## amorphous In-Ga-O with In:Ga = 1:5, In atom (bonded to 6 O; 3.46 Å from the defect) at interstitial H (charge -1; as H on metal; nearest metals Ga at 1.5 Å, Ga at 2.2 Å, Ga at 2.6 Å, Ga at 3.2 Å and Ga at 3.3 Å)
r2SCAN meta-GGA results
remark: not checked against measurements; a learned potential made the glass; usually not the lowest form at this charge; without the cell's charged background, about 0.2 eV higher per unit of positive charge; with the core hole its sign may differ
initial-state In 1s binding-energy shift (relative to its element's mean in the defect-free film): -0.47 eV
initial-state In 1s binding-energy shift (relative to the same atom without the defect): -0.03 eV

## gaseous SnPhCl3, name: trichloro(phenyl)tin
G0W0@ωB97X-D3(BJ)//ωB97X-D3(BJ) results
remark: not checked against measurements
binding energy of occupied level 8 (counted from the highest, with levels of like energy grouped): 13.5 eV
binding energy of occupied level 9 (counted from the highest, with levels of like energy grouped): 14.3 eV
binding energy of occupied level 10 (counted from the highest, with levels of like energy grouped): 15.2 eV
binding energy of occupied level 11 (counted from the highest, with levels of like energy grouped): 15.7 eV
binding energy of occupied level 12 (counted from the highest, with levels of like energy grouped): 16.0 eV
binding energy of occupied level 13 (counted from the highest, with levels of like energy grouped): 16.8 eV

## Al(acac)Cl adsorbed on Al-terminated Ni2Al3(10-11), acac: acetylacetonate
rev-vdW-DF2 results
Al-Cl bond length within the adsorbate: 2.13 Å

## bare θ-TaN(0001), ending in Ta, surface Ta atom (bonded to 3 N, and to Cl and Mo of the adsorbate; 0.1 Å above the adsorbate-free surface's top heavy atom) beside reacted MoCl5 (split into Cl2Mo (on Ta) and 3 × Cl (on Ta)), at a coverage of 1.12/nm²
PBEsol ΔSCF on r2SCAN+rVV10 geometries results
remark: its lab check passed, but had no case like this; the surface is metastable, as it has a lower form; its calibration, in a metal, may not carry over; other products may be lower
core-level Ta 4f7/2 binding energy (from the Fermi level, calibrated to one measured line): 22.80 eV

## wurtzite ZnO with Ga on 12.5% of the cation sites and compensating vacancies on 6.25% of the cation sites, stress-free, one quasi-random Zn39Ga6O48 cell
r2SCAN meta-GGA results
remark: not checked against measurements
longitudinal sound speed along c at open circuit: 5.98 km/s

## HfO₂/SiO₂ (La-doped) on Si(001), O atom (bonded to 2 Si at 1.66 to 1.67 Å and 1 La at 2.71 Å; 2.5 Å from the defect's centre; at the SiO2/HfO2 interface nearest the channel's upper face) at an O vacancy with added F (charge +1; at the SiO2/HfO2 interface nearest the channel's upper face) in a stack
HSE06 ΔSCF results
remark: atoms' shifts narrowly missed their lab check; one small model of the interface
core-level O 1s binding-energy shift (relative to the same atom without the defect): 0.91 eV

## a single In adatom at an A step (with a square microfacet) of Ru(0001)
transition-state theory on PBEsol results
remark: the same calculation in r2SCAN+rVV10 missed its lab check on barriers
rate per path of hopping on the terrace (25 °C): 3.6e+10 s⁻¹

## migration of the F atom from a deeper site toward the Si-terminated (011) surface of IrSi, lattice axes b < a < c, F coverage 5.1 nm⁻² (4 atoms per cell), most weakly bound adatom moved from its most stable site up to 2.15 Å deep to its most stable surface site, other adatoms remaining on the surface
RPBE on rescaled rev-vdW-DF2 geometries results
remark: not checked against measurements; a host atom moved far off its site; a lower route may have been missed
overall barrier (without zero-point energy): 1.62 eV

## elementary step Si₂Cl₆* → SiCl₂SiCl₃* + Cl* on the Co/Si-terminated CoSi(100) surface precovered by 2.6 acac nm⁻², 1.56 nm² cell, acac: acetylacetonate
harmonic transition-state theory on RPBE//rev-vdW-DF2 results
remark: getting through the layer probably has a higher barrier; may be too fast, as any rise to the separated fragments isn't counted; the reactant is unbound in this method, so this means little
log10 of the forward rate constant in s⁻¹ (200 °C): -11.8
log10 of the forward rate constant in s⁻¹ (300 °C): -7.7
log10 of the forward rate constant in s⁻¹ (400 °C): -4.9

## amorphous 4:1:1 indium-gallium-zinc oxide, In atom (bonded to 5 O; 2.87 Å from the defect) at interstitial H (charge +1; as a hydroxyl; nearest metals Zn at 2.4 Å, Ga at 2.5 Å, In at 2.6 Å, In at 2.8 Å and In at 2.9 Å)
HSE06 on r2SCAN geometries results
remark: such values missed their lab check, which had only other elements; a learned potential made the glass
quadrupole coupling C_Q of ¹¹⁵In: 112 MHz

## gas-phase abstraction Ir(acac)(CO)2 + F → Ir(CH3C(O)CHC(CH2)O)(CO)2 + HF, acac: acetylacetonate
ωB97X-D3(BJ) results
reaction entropy at 298 K and 1 bar: 17.4 J/(mol K)
zero-point contribution to the reaction enthalpy: -10.3 kJ/mol

## diamond(111), with one F on each top C atom, etch step (*C)3CF + HF(g) → (*C)2CF2 + *CH (HF breaking the C-C back bond), 0.88 nm² cell
r2SCAN+rVV10 results
remark: charges from the smooth valence density
total Bader charge of the atoms that came from the gas (at the transition state): -0.31 e
total Bader charge of the atoms that came from the gas (with the products adsorbed): -0.69 e

## clean Ir(111) surface, C atom (in C7H9; bonded to H and 2 C, and to Ir of the surface; C-C 1.44 to 1.48 Å, C-surface Ir 2.19 Å; one of 3 alike) of the adsorbed product of the step Ru(EtCp)2 → Ru(EtCp)* + EtCp*, at a coverage of 0.98/nm²
r2SCAN ΔSCF on r2SCAN+rVV10 geometries results
remark: its lab check passed, but had no case like this; the product may have lower forms
core-level C 1s binding energy (from the Fermi level, calibrated to one measured line): 284.21 eV

## SnF₄(001), reaction Sn(dmae)2* + F* + Hdmae(g) → Sn(dmae)3* + HF(g) (dmae = 2-dimethylaminoethoxide) at a top Sn atom (originally bonded to 6 F), surface unit cell of 1.65 nm²
r2SCAN+rVV10 results
remark: not checked against measurements; a state may be metastable; crowded by its periodic images
reaction energy of the ligand's uptake: -0.40 eV

## rocksalt MgO, gallium–sodium defect pair (Ga_Mg–Na_Mg), ground-state structure at each charge state q
DD-r2SCAN results
remark: not checked against measurements
relaxation volume (charge 0): 3.0 Å³
slope of the formation energy with tensile biaxial strain in the (001) plane (charge 0, minimum over orientations): -50 meV/%
slope of the formation energy with tensile biaxial strain in the (001) plane (charge 0, maximum over orientations): -41 meV/%
slope of the formation energy with tensile strain under uniaxial stress along [110] (charge 0, minimum over orientations): -27 meV/%
slope of the formation energy with tensile strain under uniaxial stress along [110] (charge 0, maximum over orientations): -12 meV/%

## reaction Pt(CH3)3(Cp)* → Pt(CH2)(CH3)2(Cp)* + H* on Pt(111)
harmonic transition-state theory on RPBE//rev-vdW-DF2 results
remark: the reactant is unbound in this method, so this means little
log10 of the forward rate constant in s⁻¹ (200 °C): 5.3
log10 of the forward rate constant in s⁻¹ (300 °C): 6.6
log10 of the forward rate constant in s⁻¹ (400 °C): 7.5

## anatase (001) surface of TiO₂, hydroxylated with 4.7 terminal OH per nm², band of the O-H stretch of hydrogen-bonded OH bonded to Ti (the lower in wavenumber of 2 such; 2 modes per cell), 1.3 nm² supercell
rev-vdW-DF2 results
remark: such values missed their lab check in r2SCAN+rVV10; the real surface's full reconstruction is left out
harmonic wavenumber (intensity-weighted mean): 2823 cm-1

## amorphous In-Ga-O with In:Ga = 2:1, O atom (bonded to 4 In; 3.64 Å from the defect) at interstitial H (charge -1; as H on metal; nearest metals In at 1.9 Å, In at 2.0 Å, In at 2.3 Å, Ga at 3.2 Å and In at 3.3 Å)
r2SCAN meta-GGA results
remark: not checked against measurements; a learned potential made the glass; usually not the lowest form at this charge; without the cell's charged background, about 0.2 eV higher per unit of positive charge; with the core hole its sign may differ
initial-state O 1s binding-energy shift (relative to its element's mean in the defect-free film): 0.09 eV
initial-state O 1s binding-energy shift (relative to the same atom without the defect): -0.04 eV

## layered hexagonal (held flat) Zn0.67Mg0.33O with Se on 2.08% of the anion sites, stress-free, one quasi-random Zn32Mg16O47Se cell
HSE06 on r2SCAN+rVV10 geometries results
remark: not checked against measurements
highest filled level relative to the wurtzite phase's (aligned at the anions): 0.12 eV
lowest empty level relative to the wurtzite phase's (aligned at the anions): 0.10 eV

## hexagonal La2O3 (P-3m1), Y on La's site next to Zr on La's site, charge 0, spin 1/2, about Cs symmetry, nucleus: O with 1 Zr at 2.06 Å and 3 La at 2.45 to 2.94 Å, 2.06 Å from the atom with the most spin
PBEsol on HSE06 geometries results
remark: this charge is never the stable one
isotropic ¹⁷O hyperfine coupling a: -10.6 MHz
axial ¹⁷O hyperfine coupling b (A∥ = a + 2b): -1.18 MHz
quadrupole coupling eQVzz/h of ¹⁷O: 0.84 MHz
net spin on the atom (in its Voronoi cell): 0.014 electrons

## ferroelectric orthorhombic HfO₂, magnesium–silicon defect pair (Mg_Hf–Si_Hf), charge -1, spin 1/2, about C1 symmetry, nucleus: O with 1 Si at 1.89 Å and 2 Hf at 2.09 to 2.21 Å, 2.19 Å from the atom with the most spin
HSE06 hybrid DFT results
remark: this charge is never the stable one; the electron may be partly the host's own
net p spin on the atom (in its PAW sphere): 0.210 electrons

## gas-phase dissociative ionization e⁻ + LaH(tBu)2 → La(tBu)2⁺ + H + 2 e⁻
r2SCAN-D4//ωB97X-D3(BJ) results
remark: not checked against measurements
thermochemical threshold energy at 0 K: 7.34 eV

## hydroxylated α-Al₂O₃(0001) (15.3 bridging OH nm⁻²), reaction O-H* + Ti(C5Me5)(OMe)3 → O-Ti(C5Me5)(OMe)2* + MeOH (first ligand exchange), 1.37 nm² surface cell
transition-state theory on r2SCAN+rVV10 results
remark: this method missed its lab check on barriers
log10 of the rate constant of crossing the barrier in s⁻¹ (from the adsorbed state, 100 °C): -4.3
log10 of the rate constant of crossing the barrier in s⁻¹ (from the adsorbed state, 200 °C): -0.8
log10 of the rate constant of crossing the barrier in s⁻¹ (from the adsorbed state, 300 °C): 1.6
log10 of the rate constant of crossing the barrier in s⁻¹ (from the adsorbed state, 400 °C): 3.2

## single Ar atom on free-standing single-layer 1H-WSe₂ with a monovacancy in the upper Se plane
rev-vdW-DF2 on r2SCAN+rVV10 geometries results
remark: r2SCAN+rVV10 missed its lab check on the few such cases measured; bonds of the sheet break open; new bonds form within the sheet; partly strain, at r2SCAN+rVV10's lattice constant
energy relative to the free gas (at the transition state for passing through): 8.66 eV
barrier to pass through the sheet from its physisorption well on the upper side: 8.75 eV